With HISS, we obtain for the O-site Cl dopant in amorphous InGaZnO (In/Ga/Zn = 1/3/2) (mean over sites, EF = E_CBM, vs. ½Cl2 and ½O2) (remark: a learned potential made the glass; not checked against measurements) an E_form, charge state +1 of 3.06 eV.
With HSE06 on r2SCAN geometries, we obtain for an O atom (bonded to 2 In and 1 Ga; 3.07 Å from the defect) at interstitial H (charge -1; as a hydroxyl; nearest metals Ga at 2.4 Å, In at 2.6 Å, In at 2.7 Å, In at 2.8 Å and In at 3.2 Å) in amorphous In-Ga-Zn oxide (In:Ga:Zn = 4:1:1) (remark: such values missed their lab check; a learned potential made the glass; metals trap two of the electrons, and in HSE06 such forms are almost never as stable as charge +1; includes a lasting rearrangement of the glass) a ¹⁷O quadrupole coupling constant (C_Q) of 5.97 MHz.
Calculations on (0001)-oriented wurtzite-type Ga0.67Sc0.33N between N-terminated WN(0001) electrodes at zero bias (8-cation-layer monodomain film, minority cations ordered in zigzag chains, sharp interfaces, NiAs-structure WN electrodes strained to the film lattice) with LDA on r2SCAN+rVV10 geometries (remark: the same calculation in r2SCAN+rVV10 missed its lab check; an electrode reconstructed; includes any change in the interface's bonding) yield a ΔΦB for electrons (P away from electrode − P toward electrode) of 0.44 eV.
With transition-state theory on rev-vdW-DF2//r2SCAN+rVV10, we obtain for the reaction O-H* + MoOF4 → O-MoOF3* + HF at a full inhibitor layer of acetic acid (bound by AcOH + OH* → C2H3O2* + H2O; 5.4 per nm²), less one molecule per cell, on a-Al2O3 slab with 7.2 surface OH per nm² (1.11 nm² supercell, gas pressure 10 Pa) (remark: not checked against measurements; one patch of a glass that a learned potential made; the reference layer relaxed to a lower form; the slab has a lower form; with estimated vibrations) a log10(r_net / s⁻¹) per site at 250 °C, competing reactions neglected of -8.9, a log10(r_net / s⁻¹) per site at 400 °C, competing reactions neglected of -7.1 and a log10(r_net / s⁻¹) per site at 550 °C, competing reactions neglected of -5.9.
Calculations on the reaction cyclo[C(C(CH2)2)CHCHC(CH3)CHCH]* → cyclo[C(C(CH2)2)CCHC(CH3)CHCH]* + H* on Ru(10-15) with harmonic transition-state theory on rev-vdW-DF2 (remark: this method missed its lab check on barriers) yield a base-10 logarithm of the forward reaction rate constant in s⁻¹ at 200 °C of 7.4, a base-10 logarithm of the forward reaction rate constant in s⁻¹ at 300 °C of 8.3, a base-10 logarithm of the forward reaction rate constant in s⁻¹ at 400 °C of 8.9 and a log10 of the backward rate constant in site⁻¹ s⁻¹ at 300 °C and unit coverages of 6.1.
With PBEsol on HSE06 geometries, we obtain for a F_O-V_O pair in monoclinic HfO2 (charge 0, spin 1/2, on the O site with 4 Hf at a mean 2.20 Å and the O site with 3 Hf at a mean 2.08 Å, about C1 symmetry, nucleus: Hf with 7 O at 2.04 to 2.26 Å, 5.75 Å from the atom with the most spin) a Voronoi atomic spin population ρ of 0.013 electrons.
With r2SCAN + Landauer transport, we obtain for the Σ37 (610)[001] symmetric tilt grain boundary in CsCl-type RuAl (remark: this method missed its lab check on pure metals' clean boundaries) a resistance–area product (RA) of 0.604 fΩ m², a mean probability of electron backscattering at the interface of 43.6 % and a Landauer conductance per unit cross-sectional area of 0.7217 ×10¹⁵ S/m².
Calculations on SiHCl3 adsorbed on a β-Si3N4(0001) surface terminated with 6.0 OH nm⁻² and 6.0 NH nm⁻² (adsorbed as the whole molecule, 0.67 per square nanometre) with rev-vdW-DF2//r2SCAN+rVV10 (remark: not checked against measurements; the surface is metastable, as it has a lower form) yield an energy of adsorption, negative when adsorption is favorable of -0.35 eV.
Calculations on Co_Ga in ZnGaInO4 (P2/m, No. 10) (Ga and Zn ordered in rows, charge +1, spin 3/2, about Cs symmetry, nucleus: O with 1 Co at 1.84 Å, 1 Ga at 1.93 Å and 1 Zn at 2.04 Å, 1.84 Å from the atom with the most spin, mean of 2 alike) with r2SCAN on HSE06 geometries (remark: the ground state is unsure; in a test radical the isotropic part was over 25% off the all-electron value) yield an isotropic ¹⁷O HFCC of -22.3 MHz and an electron–nuclear dipolar coupling constant T for ¹⁷O (A∥ = A_iso + 2T) of -2.93 MHz.
With optB88-vdW//r2SCAN+rVV10, we obtain for the reaction [C4H9S]* + MoCl5 → Cl* + [C4H9S]MoCl4 at a full inhibitor layer of butanethiol (bound by BuSH + OH* → C4H9S* + H2O; 4.1 per nm²) on amorphous WO3 with 4.1 OH/nm² (model of the native oxide on W) (simulation cell cross-section 1.46 nm²) (remark: not checked against measurements; a structure isn't fully relaxed; one patch of a glass that a learned potential made; other bonds change too) an energy of the adsorbed products relative to the separated reactants of -0.42 eV.
With harmonic transition-state theory on optB88-vdW//rev-vdW-DF2, we obtain for the decomposition of surface-bound CH3C(O)CC(CH3)O to surface-bound CH3C(O)CC(CH2)O and hydrogen adatom on Ir(211) (remark: the same calculation in rev-vdW-DF2 missed its lab check on barriers; the barrier may be too low, as DFT didn't follow the whole path) a base-10 logarithm of the forward reaction rate constant in s⁻¹ at 200 °C of 4.2, a base-10 logarithm of the forward reaction rate constant in s⁻¹ at 300 °C of 5.6, a base-10 logarithm of the forward reaction rate constant in s⁻¹ at 400 °C of 6.6 and a log10 of the backward rate constant in site⁻¹ s⁻¹ at 300 °C and unit coverages of 4.9.
With PBE0-D3(BJ) on r2SCAN+rVV10 geometries, we obtain for the reaction Si-N + HF → Si-F + H-N of one molecule with one Si-N bond in amorphous hydrogenated silicon carbonitride (a-SiCN:H) containing 21 at.% hydrogen (Si46N32C26H28 model) (for one typical Si–N bond of length 1.79 Å, Si bound to 3 N and 1 C, departing N bound to 3 Si, Si–N–Si angles of 116° and 120° to this bond) (remark: the glass is a bond-switching model; this glass's gap and easiest reactions may be those of defects) a calculated Eg(Γ) before the molecule arrives of 4.64 eV and a calculated Eg (supercell, Γ, pre-reaction complex) of 4.62 eV.
Calculations on a Zn atom (bonded to 3 O; to 4 O without the defect; 1.73 Å from the defect) at an O vacancy (charge 0; the missing O was bonded to 1 Ga and 2 Zn; nearest metals Ga at 1.5 Å, Zn at 1.7 Å, Zn at 1.7 Å, Zn at 3.4 Å and Zn at 3.4 Å) in a-InGaZnO (In:Ga:Zn = 1:1:4) with DFT-r2SCAN (remark: such values missed their lab check; a learned potential made the glass) yield a ⁶⁷Zn NQCC (C_Q) of 13.8 MHz and a η (EFG) of 0.50.
With HSE06 at r2SCAN's lattice, we obtain for Bi on Si's site next to N on Si's site in diamond cubic Si (Fd-3m) (charge 0, C3v symmetry) an average N–Si bond length (3 bonds of the defect N, 64-site supercell, single k-point) of 1.842 angstrom.
With rev-vdW-DF2, we obtain for the SiF4(a) → SiF3(a) + F(a) step on the C49-TiSi2(021) slab terminated by Si (bulk cell with a < c < b) (remark: DFT didn't follow the whole path) a r(F···Si) of the scissile bond in the transition structure of 1.73 angstrom, an imaginary frequency of the transition state (magnitude, rigid slab) of 58 1/cm, a q_Bader(ads) at the TS of -0.42 e and a zero-point energy correction to the forward activation energy of -0.03 eV.
Calculations on interstitial H in amorphous In-Ga-Zn oxide (In:Ga:Zn = 1:2:1) (mean over samples) with HISS + transition-state theory with r2SCAN prefactors (remark: a learned potential made the glass; the activation energy is too high, to judge by measurements) yield a log₁₀(D / cm² s⁻¹) at 100 °C for EF = E_CBM, including trapping at q = -1 of -20.7, a log₁₀(D / cm² s⁻¹) at 200 °C for EF = E_CBM, including trapping at q = -1 of -16.6, a log₁₀(D / cm² s⁻¹) at 300 °C for EF = E_CBM, including trapping at q = -1 of -13.9 and a log₁₀(D / cm² s⁻¹) at 400 °C for EF = E_CBM, including trapping at q = -1 of -12.1.
With rev-vdW-DF2, we obtain for the decomposition of surface-bound CH3C(CH2)NH2 to surface-bound CH3C(CH)NH2 and hydrogen adatom on Rh(111) a r(C···H) of the scissile bond in the transition structure of 1.57 angstrom, an imaginary frequency of the transition state (magnitude, rigid slab) of 799 1/cm, a q_Bader(ads) at the TS of -0.06 e and a zero-point energy correction to the forward activation energy of -0.15 eV.
With rev-vdW-DF2, we obtain for cyclo[CCHCHCHCHCH](ads) → cyclo[CCCHCHCHCH](ads) + H(ads) on the mixed Ru/Si-terminated (110) surface of CsCl-structured RuSi (remark: not checked against measurements) a reaction energy for separately adsorbed reactants and products of 0.55 eV.
With HSE06 + transition-state theory with r2SCAN prefactors, we obtain for hydrogen interstitial (H_i) in amorphous In-Ga oxide with In:Ga = 1:1 (number of atoms: 180, sample index: 8) (remark: a learned potential made the glass; the activation energy is too high, to judge by measurements) a defect diffusivity at 100 °C in charge state +1, as log10(D in cm²/s) of -21.5, a defect diffusivity at 200 °C in charge state +1, as log10(D in cm²/s) of -17.0, a defect diffusivity at 300 °C in charge state +1, as log10(D in cm²/s) of -14.2 and a defect diffusivity at 400 °C in charge state +1, as log10(D in cm²/s) of -12.1.
With r2SCAN+rVV10, we obtain for the etch step *AuF + *F → AuF2(g) (the Au is an adatom, and takes F from the terrace) on Au(111) with 7.7 F per nm² on its terrace (1.16 nm² cell) an Au-F separation at the saddle point (bond formed in the reaction) of 2.73 angstrom, an Au-F interatomic distance at the saddle point, shorter of two bonds the reaction breaks of 2.15 angstrom, an Au-F distance at the transition state, a bond that the reaction breaks, longer of two of 2.45 angstrom and an ω_imag at the TS, lower bound on its absolute value of 96 1/cm.
Calculations on the transition state of the gas-phase abstraction Ru(cymene)(tmm) + OH → Ru(cyclo[C(C(CH3)2)CHCHC(CH3)CHCH])(tmm) + H2O (doublet path; cymene: p-cymene, tmm: trimethylenemethane) with ωB97X-D3(BJ) yield an absolute value of the imaginary frequency of 1594 1/cm, a d(Ru–O) of the additional bond between the reactants of 2.15 angstrom, a Mayer bond order of the additional Ru–O bond between the two reactants of 0.45, a Hirshfeld charge of the first reactant fragment of 0.17 e and a total spin population on the atoms of the first reactant of 0.92.
Calculations on wurtzite Al0.83Sc0.17N with Lu on 4.17% of the cation sites (stress-free, one quasi-random Al38Sc8Lu2N48 cell) with DFT (LDA) (remark: the same calculation in r2SCAN+rVV10 missed its lab check) yield a basal-plane high-frequency permittivity ε∞,11, 3 ∥ c of 5.06 and a high-frequency dielectric constant parallel to the c axis of 5.28.
Calculations on gaseous AlI2 (name: aluminium diiodide) with ωB97M-V//ωB97X-D3(BJ) yield an adiabatic ionisation energy of 7.15 eV.
With r2SCAN+rVV10, we obtain for monoclinic (P21/c) ZrO2 with Sc on 6.25% of the cation sites and compensating vacancies on 1.56% of the O sites (clamped to the polar phase's (111) plane at +1% biaxial strain, in its own lowest orientation, one quasi-random Zr30Sc2O63 cell) a mean atomic charge of Sc from Bader analysis of 2.11 e, a mean atomic charge of Zr from Bader analysis of 2.67 e and a mean atomic charge of O from Bader analysis of -1.34 e.
Calculations on β-Ga2O3 (C2/m) with Ta on 4.17% of the Ga sites (1.6×10²¹ cm⁻³) (periodic array of neutral dopants, site beside 6 O, at the undoped r2SCAN lattice, no spin-orbit coupling) with LAK on r2SCAN geometries (remark: not checked against measurements) yield a calculated band gap Eg of the undoped host of 3.243 eV.
With r2SCAN+rVV10, we obtain for tricarbonyl(cycloheptatriene)molybdenum adsorbed on amorphous MoO3 with 4.1 OH per nm² (a model of molybdenum's native oxide) (1.46 nm² cell) (remark: an electron probably moves on adsorption; one patch of a glass that a learned potential made) a shortest O–H distance between the molecule and the surface (O in the molecule, H in the surface) of 1.89 angstrom, a maximum relative elongation of the molecule's Mo–C bonds on adsorption of 4 % and a Bader charge of the adsorbate of 0.16 e.
Calculations on H_i in a-In-Sn-Zn-O (In:Sn:Zn = 3:1:2) (number of atoms: 145, sample index: 4) with r2SCAN + transition-state theory (remark: a learned potential made the glass; the activation energy is too high, to judge by measurements) yield an Ea from an Arrhenius fit of the defect diffusivity over 100–400 °C, charge state +1 of 1.05 eV and a common logarithm of the pre-exponential diffusion constant D₀ in cm² s⁻¹, charge state +1, 100 to 400 °C of -2.2.
With r2SCAN with spin–orbit coupling + Boltzmann transport with a constant mean free path, we obtain for ZnBaGe (P6_3/mmc, No. 194) (DFT-r2SCAN optimised crystal structure) (remark: the same calculation in r2SCAN missed its lab check; the mean Hall coefficient's sign depends on the scattering that is assumed; so anisotropic that a polycrystal's value can lie far from the mean) an ordinary Hall coefficient for B ∥ a and ωcτ ≪ 1 at 295 K (RH < 0 for electrons) of -30.8 ×10⁻¹⁰ m³/C, a low-field ordinary Hall coefficient RH at 295 K for B ∥ c of 11.7 ×10⁻¹⁰ m³/C and an orientationally averaged weak-field ordinary Hall coefficient at 295 K of -16.7 ×10⁻¹⁰ m³/C.
With r2SCAN+rVV10, we obtain for SiF4 on clean CoSi2(111) with a Si-Co-Si trilayer termination (adsorbed as the whole molecule, 0.91 per square nanometre) (remark: at best metastable, as a reacted form is lower in r2SCAN+rVV10) a closest nonbonded contact between adsorbate Si and surface Co of 4.22 angstrom and a largest change in silicon-fluorine bond length on adsorption of 0.002 angstrom.
With scalar-relativistic r2SCAN, we obtain for a single gas-phase pair of neutral Si and Ir atoms (projectile: Ir, target: Si at rest, energy: lab frame, scattering: classical, potential: repulsive part, state: lowest found) (remark: not checked against measurements) a −(1/N)(dE/dx)_n at E = 784 eV of 673 eV Å², a −(1/N)(dE/dx)_n at E = 2353 eV of 1280 eV Å², a −(1/N)(dE/dx)_n at E = 7844 eV of 2250 eV Å² and a −(1/N)(dE/dx)_n at E = 23532 eV of 3430 eV Å².
Calculations on a hydroxyl's O at interstitial H (charge +1) in In-Zn-O in the amorphous phase (In:Zn at. ratio 1:1) with r2SCAN with half a core hole (remark: such values missed their lab check; a learned potential made the glass; some sites aren't minima in HSE06; most sites include a lasting rearrangement of the glass) yield an average shift in the center of gravity of the O K-edge absorption relative to the same atom without the defect (3 sites with 1 In and 2 Zn nearest neighbors) of 1.51 eV and a shift of the centroid of the O K-edge absorption (relative to the same atom without the defect, mean over the 3 sites where it's bonded to 3 Zn) of 1.35 eV.
With DFT-r2SCAN, we obtain for wurtzite-structure GaN containing 4.17 at.% calcium and 2.08 at.% niobium relative to total cations (σ = 0, single SQS configuration, Ga45Ca2NbN48) (remark: not checked against measurements) a square of the thickness-mode electromechanical coupling factor kt of 1.8 %.